Calculated properties

- H_i point defect near the interface of a-Al₂O₃ on a-SiO₂, d = 1.5 Å from interface 1 into a-Al₂O₃, bonding: 1 O (q = +1), 2 Al (q = -1): hybrid DFT (HSE06) (remark: one site in one model; its depth differs with its charge; this method missed its lab check) ε(+1/-1) − E_VBM, a-Al₂O₃ 3.81 eV, conduction band minimum of amorphous Al₂O₃ minus the (+1/-1) charge transition level 1.63 eV, ε(+1/-1) − E_VBM, a-SiO₂ 4.33 eV, conduction band minimum of amorphous SiO₂ minus the (+1/-1) charge transition level 3.15 eV
- excess carbon atom in a-W₂C, single cell, most stable site, neighbours W 2.05, 2.06, 2.08, 2.08, 2.10 Å: DFT (r2SCAN) (remark: a learned potential made the glass) C vib. freq. (lowest of 3, fixed host) 531 1/cm, median of the three carbon vibration frequencies in the frozen-host approximation 700 1/cm, frequency of the highest of three localized C vibrations with the host held fixed 769 1/cm
- Si(100)-(2×1), with one F on each dimer atom, one impact of a neutral 50 eV Ar atom, incident at 55° from the normal, on a line that passes 1.84 Å from F 1.5 Å above the top and 1.23 Å from F 1.5 Å above the top, slab at 0 K: RPBE on r2SCAN geometries (remark: not checked against measurements; one trajectory, not a mean) permanent energy change of the relaxed substrate and any sputtered or scattered species at rest, referenced to the unbombarded substrate and free projectile 8.87 eV
- amorphous In-Ga-Zn-O (In:Ga:Zn = 1:2:1), Zn atom (bonded to 5 O; 4.00 Å from the defect) at an O vacancy (charge 0; the missing O was bonded to 2 Ga and 2 Zn; nearest metals Ga at 1.3 Å, Zn at 1.8 Å, Zn at 2.0 Å, Ga at 2.4 Å and Ga at 3.2 Å): DFT (r2SCAN) (remark: such values missed their lab check; a learned potential made the glass; includes a lasting rearrangement of the glass) ⁶⁷Zn quadrupolar coupling constant C_Q 7.9 MHz, quadrupole asymmetry parameter η 0.79
- SiO₂/4H-SiC structure (polar faces) after nitridation, N atom (bonded to 3 Si at 1.72 to 1.73 Å; 4.5 Å from the defect's centre; 1.0 Å into the amorphous SiO2 from the interface at the Si face (0001) of 4H-SiC) at an O vacancy (charge 0; 3.9 Å into the amorphous SiO2 from the interface at the Si face (0001) of 4H-SiC) in a stack: r2SCAN ΔSCF on HSE06 geometries (remark: atoms' shifts narrowly missed their lab check; one small model of the interface) N 1s binding energy shift with respect to the same atom without the defect -0.03 eV
- Bi at the Mo/TiN coincidence phase boundary, (110) plane of Mo against the Ti-terminated (111) plane of TiN, one solute atom per 0.98 nm², with TiN strained 0.2% and -2.7% to fit a 14:13 surface-cell match at 0.8° rotation: RPBE (remark: not checked against measurements; an idealized interface, with no sites tried inside the TiN) energy change on moving the solute from a substitutional site in bulk Mo to the most stable segregation site -1.13 eV
- α-cristobalite SiO₂(101) surface with 4.9 single silanol groups/nm², reaction O-TaCl2(OH)2* + H2O → O-TaCl(OH)3* + HCl (co-reactant's ligand exchange; following O-H* + TaCl5 → O-TaCl4* + HCl and then O-TaCl4* + H2O → O-TaCl3(OH)* + HCl and then O-TaCl3(OH)* + H2O → O-TaCl2(OH)2* + HCl; the grafted Ta is bonded to one O and one OH of the surface), 1.63 nm² supercell: r2SCAN+rVV10 (remark: the saddle may be that of another motion; so low a frequency is only rough) lower bound on the imaginary frequency of the transition state 42 1/cm
- reaction Ru(PhEt)(chd)* → Ru(chd)* + PhEt* on Ru(0001) precovered with 7.5 CO per nm², 1.59 nm² cell, PhEt: ethylbenzene, chd: 1,3-cyclohexadiene: optB88-vdW//rev-vdW-DF2 (remark: the same calculation in rev-vdW-DF2 missed its lab check on clean surfaces' barriers; any barrier to entering the layer is left out; DFT didn't follow the whole path; the saddle is mainly another motion than the bond's breaking) E_TS relative to the gas-phase reactant -0.54 eV
- isolated W adatom on Hf(0001): r2SCAN+rVV10 (remark: this method missed its lab check on barriers; functionals disagree on its spin; the slab's magnetism may be an artefact) hopping barrier along the easiest diffusion direction 0.091 eV
- gallium zinc oxide (amorphous, 1 Ga per 1 Zn), Zn atom (bonded to 4 O; 2.23 Å from the defect) at interstitial H (charge -1; as a hydroxyl; nearest metals Zn at 2.2 Å, Ga at 2.5 Å, Zn at 2.5 Å, Zn at 2.7 Å and Ga at 3.0 Å): DFT (r2SCAN) (remark: such values missed their lab check; a learned potential made the glass; metals trap two of the electrons) ⁶⁷Zn quadrupolar coupling constant C_Q 18.6 MHz, quadrupole asymmetry parameter η 0.65
- added Mg atom in a-ZrO₂, E_F = E_g/2 above the VBM: DD-PBE0 on r2SCAN geometries (remark: not checked against measurements; a learned potential made the glass) most stable charge state 2 e
- the reaction Si3H8* + Cl* → SiH3SiH2SiH2* + HCl* on Ni/Si-terminated NiSi(111) precovered with 6.9 Cl per nm², 1.16 nm² cell: RPBE//rev-vdW-DF2 (remark: an adsorbed state may be short-lived; the layer rearranges into a higher form than its reference, and a lower one may exist; the surface itself rearranges) activation barrier with respect to the separately adsorbed reactants 1.39 eV
- HfCp(NMe2)3 adsorbed on bare GaN(10-10), coverage 0.55 per nm², intact: RPBE-D3//r2SCAN+rVV10 (remark: not checked against measurements; partly dissociated, with a bond stretched by over 18%; at best metastable, as a reacted form is lower in r2SCAN+rVV10) E_ad (negative values indicate attraction to the surface) -3.11 eV
- a-In₂O₃, O atom (of a hydroxyl; neighbours In at 2.15 Å (which has 6 O), In at 2.25 Å (6 O), In at 2.27 Å (6 O); H at 0.992 Å; 0.99 Å from the defect) at interstitial H (charge +1; as a hydroxyl; nearest metals In at 2.6 Å, In at 2.6 Å, In at 2.6 Å, In at 2.7 Å and In at 2.8 Å), 1 eV line broadening, absolute energy scale set by the measured peak of ZnO: r2SCAN with a full core hole (remark: such values missed their lab check; a learned potential made the glass) E_onset (O K-edge, σ = 0.25 Mb) 533.56 eV, centroid energy of the O K-edge absorption spectrum between 528 and 548 eV 539.34 eV, O K-edge XANES peak energy (peak 1 of 2) 534.8 eV, absorption peak position E_peak at the O K edge (peak 2 of 2) 538.8 eV
- interstitial O near the interface of amorphous HfO2 on amorphous InGa3Zn2O8, 0.1 Å into the amorphous HfO2 from interface 2, bonded to 1 In + 2 O at charge +2, bonded to 2 Ga + 1 In + 1 Zn at charge -2: DFT (r2SCAN) (remark: one site in one model; the defect moves or rebonds away from this site; the same calculation in HSE06 missed its lab check) Hubbard U of the defect level, U_eff, with q = -1 as the middle charge state -0.96 eV
- hydroxylated monoclinic HfO₂(1̄11) with terminal and bridging OH densities of 2.3 and 2.3 nm⁻² respectively, gain peak (mostly the O-H stretch of hydrogen-bonded OH bonded to two Hf; the lower in wavenumber of 2 such) in the infrared difference spectrum (after less before, reacting groups only, field normal to the surface, 20 cm-1 line width) of the step O-H* + SiCl4 → O-SiCl3* + HCl, cell area 1.3 nm²: r2SCAN+rVV10 (remark: such values missed their lab check in r2SCAN+rVV10; the product may have lower forms) ω_harm 3240 1/cm
- reaction of F⁻ with the Si(SiH₃)₃–Br cluster model of halogen-etched Si that breaks the Si–Br bond in water, extra explicit waters: 2, etchant: 1 M, mechanism: associative: PBE0-D3(BJ)/SMD//B3LYP-D4 (remark: this method missed its lab check; the change with temperature is unreliable; rough, as its top isn't a saddle) log10 of the Eyring rate constant per bond (s⁻¹) at 80 °C and 1 M etchant 6.8
- ordered In₀.₅Ga₀.₅As, recoiling Ga atom, CuAu-type ordered zincblende, As_4 first-neighbour shell, 144 atoms, T = 0 K, direction about 3° from [111] and 5° to the closest bond, passing 0.2 Å from the As atom 2.5 Å ahead, one MD run with a 13.1 eV recoil: r2SCAN molecular dynamics recoil atom kinetic energy after 6.78 fs 12.01 eV, recoil atom kinetic energy after 8.73 fs 11.08 eV, recoil atom kinetic energy after 12.93 fs 7.74 eV, recoil atom kinetic energy after 18.32 fs 2.48 eV, recoil atom kinetic energy after 27.07 fs 0.18 eV, recoil atom kinetic energy after 38.35 fs 0.50 eV
- amorphous In-Ga-Zn-O (In:Ga:Zn = 2:1:2), Ga atom (bonded to 4 O and 1 H; to 4 O without the defect; 2.03 Å from the defect) at interstitial H (charge -1; as H on metal; nearest metals Zn at 1.7 Å, Ga at 2.0 Å, Zn at 2.0 Å, Ga at 3.1 Å and Zn at 3.2 Å): LAK on r2SCAN geometries (remark: such values missed their lab check; a learned potential made the glass; usually not the lowest form at this charge) ⁷¹Ga quadrupolar coupling constant C_Q -23.7 MHz
- indium gallium oxide (amorphous, 2 In per 1 Ga), O atom (bonded to 3 Ga; 3.58 Å from the defect) at interstitial H (charge -1; as a hydroxyl; nearest metals Ga at 2.3 Å, In at 2.4 Å, In at 2.5 Å, In at 2.7 Å and In at 2.8 Å): HSE06 on r2SCAN geometries (remark: such values missed their lab check; a learned potential made the glass; it may ionize in a larger cell; metals trap two of the electrons, and in HSE06 such forms are almost never as stable as charge +1) ¹⁷O QCC (C_Q) 6.15 MHz
- TiSi (space group Pnma), dissolved V, chemical potentials bounded by the elemental phases or spontaneous vacancy formation, competing compounds not considered: RPBE on r2SCAN geometries (remark: the same calculation in r2SCAN missed its lab check) activation energy for Ti-vacancy-mediated diffusion at equilibrium under Ti-rich conditions, referenced to the most stable site 6.14 eV, Q (V_Ti mechanism, equilibrium, Si-rich, from the most stable site) 4.66 eV
- gas-phase dissociation PH(NEt2)2 → PH(NEt2) + NEt2: PBE0-D3(BJ)//ωB97X-D3(BJ) (remark: not checked against measurements) bond dissociation energy (BDE) at 0 K 2.65 eV
- a-Al₂O₃ with Pt(111) top and bottom electrodes, O atom (bonded to 2 Al at 1.66 to 1.70 Å with an angle of 145°; 4.0 Å into the amorphous Al2O3 from the electrode's outer plane) in a stack: PBEsol ΔSCF on r2SCAN geometries (remark: atoms' shifts narrowly missed their lab check; one small model of the interface; the shift's zero is unsure by a few tenths of an eV) O 1s BE shift (reference: mean peak position in amorphous Al₂O₃, 3–5.5 Å from the metal) -0.91 eV, initial-state contribution to the O 1s core-level shift relative to the mean line in the amorphous Al₂O₃ at 3 to 5.5 Å from the metal -0.91 eV, final-state contribution to the O 1s core-level shift relative to the mean line in amorphous Al₂O₃ 3 to 5.5 Å from the metal 0.00 eV
- Al(CH₃CH(CH₂)CH₃)2(acac) on Al/Ru-terminated RuAl(110), acac: acetylacetonate: RPBE//rev-vdW-DF2 (remark: the same calculation in rev-vdW-DF2 missed its lab check) adsorption energy, with more negative values meaning stronger binding 0.61 eV, formation energy taking Al(s), CH₄(g), H₂O(g) and H₂(g) as the reference states 11.53 eV
- (0001)-oriented wurtzite Al₀.₆₇Sc₀.₃₃N sandwiched between bottom Mo(110) and top W(110) in short circuit, 8 cation planes thick, ordered alloy with zigzag chains of the rarer cation, bcc Mo and bcc W strained to fit the film, abrupt single-domain model, at the bottom electrode: PBEsol with a finer k-mesh on r2SCAN+rVV10 geometries (remark: the same calculation in r2SCAN+rVV10 missed its lab check; includes any change in the interface's bonding) change in electron Schottky barrier height on polarization reversal (P away from minus toward the electrode) -0.30 eV
- HF₂⁻ attack on a SiH₂(GeH₃)-GeH₃ cluster representing SiGe with Si–Ge bond rupture in aqueous medium, cluster-continuum, 1 added explicit waters, etchant at 1 M, addition–elimination via an adduct: DLPNO-CCSD(T)/CBS//B3LYP-D4 plus ωB97M-V/SMD solvation (remark: this method missed its lab check; a lower path may exist; with so few waters the barrier may be far off; ωB97M-V's barriers for Ge and SiGe are far above those from measured etch rates) activation free energy at 25 °C (largest rise from the reactants or any earlier minimum) 106.2 kJ mol⁻¹, log10 of the Eyring rate constant per bond (s⁻¹) at 25 °C and 1 M etchant -5.8
- cubic Y₂O₃, N substituting for O neighboring Ca substituting for Y, charge +2, spin 1, on the Y site with 6 O at a mean 2.28 Å, about C1 symmetry, nucleus: O with 1 N at 1.26 Å, 1 Ca at 2.39 Å and 2 Y at 2.62 to 2.63 Å, 1.26 Å from the atom with the most spin: hybrid DFT (HSE06) N_p↑ − N_p↓ in the atom's PAW sphere 0.423 electrons
- bond-breaking step CH₃CH₂OH* → CH₃CHOH* + hydrogen adatom on iridium (111) with a preadsorbed PF₃ density of 2.9 nm⁻², surface cell area 1.03 nm²: r2SCAN+rVV10//rev-vdW-DF2 (remark: the same calculation in rev-vdW-DF2 missed its lab check on clean surfaces' barriers; any barrier to entering the layer is left out) E_TS relative to the gas-phase reactant -0.32 eV
- gas-phase protolysis MoHCp(CO)3 + HI → MoCpI(CO)3 + H2: ωB97M-V//ωB97X-D3(BJ) (remark: this method missed its lab check on transition metals' reaction enthalpies) enthalpy change from reactants to products at 298 K -62.7 kJ mol⁻¹, reaction Gibbs energy Δ_rG at 100 °C and 1 bar -50.1 kJ mol⁻¹, reaction Gibbs energy Δ_rG at 200 °C and 1 bar -46.8 kJ mol⁻¹, reaction Gibbs energy Δ_rG at 300 °C and 1 bar -43.6 kJ mol⁻¹, reaction Gibbs energy Δ_rG at 400 °C and 1 bar -40.5 kJ mol⁻¹
- alpha-Al₂O₃ (space group R3̄c), N substituting for O neighboring F substituting for O, q = +1, S = 1/2, approximately C1 symmetry: r2SCAN on HSE06 geometries total spin population on the Al atoms 0.03 electrons, total spin population on the F atoms 0.00 electrons, total spin population on the N atoms 0.80 electrons, total spin population on the O atoms 0.18 electrons
- O dangling bond (backed by one Si) with Cl in place of the O near the interface of SiO2 on Si0.75Ge0.25(110) strained to Si, 5.8 Å into the a-SiO₂ from interface 1: hybrid DFT (HSE06) (remark: one site in one model) net magnetic moment (spin only) in charge state 0 0.00 μB, minimum bond length at the Cl atom (Cl–Si bond), charge state 0 2.029 angstrom, IAO charge of the Cl atom, charge state 0 -0.29 e
- indium gallium oxide (amorphous, 1 In per 2 Ga), Ga atom (bonded to 5 O at 1.87 to 2.14 Å), defect-free, melt-quenched sample 7: LAK on r2SCAN geometries (remark: such values missed their lab check; a learned potential made the glass) ⁷¹Ga quadrupolar coupling constant C_Q 16.9 MHz